Computed values

formula & system & theory & remark & energetically favored charge state across the whole 4H-SiC bandgap [e] \\
\hline
P on Si's site near the interface of SiO2 on the polar faces of 4H-SiC & 2.3 Å into the amorphous SiO2 from interface 2, the C face, (000-1), of 4H-SiC against SiO2, at a site bonded to 1 C + 3 O & HSE06 & one site in one model; shallow levels aren't counted; its depth differs with its charge & 1 \\